## PtNiGe₂(010) slab (space group P2₁/m), 7.2 Å film
PBEsol results
γ_surf: 1.54 J/m²

## KTiSe₂(112̄0) slab (space group R3m), 7.5 Å film
MACE-MPA-0 (machine-learned potential) results
γ_surf: 0.16 J/m²

## wurtzite cadmium telluride(101̄0) slab (space group P6₃mc), 12.1 Å film
PET-OMat-S+D3(BJ) (machine-learned potential) results
γ_surf: 0.33 J/m²

## ordered Hg₀.₅Zn₀.₅S₀.₅Se₀.₅(112̄0) slab (space group R3m), 8.3 Å film
PBEsol+D3(BJ)+U results
remark: doubtful: it includes the strain energy of another functional's geometry
γ_surf: 0.52 J/m²

## TiW2 (space group P-3m1), (11-20) surface, 4.4 Å film
MACE-MPA-0 (machine-learned potential) results
γ_surf: 2.61 J/m²

## Au3In (space group Pmmn), (100) surface, 4.7 Å film
PET-OMat-S (machine-learned potential) results
γ_surf: 0.53 J/m²

## ordered Ge₀.₅Si₀.₅O₂(100) slab (space group Pmn2₁), 4.1 Å film
LDA results
γ_surf: 2.69 J/m²

## GeSiCSn (space group P3m1), (11-20) surface, 5.6 Å film
PET-OMAD-S (machine-learned potential) results
γ_surf: 1.07 J/m²